Simulation summary

PBEsol run on SrH2, (111)-cut slab, ≈10 Å thick, H → Br substitution at the outermost H sites finished: calculated smallest direct gap = 3.119 eV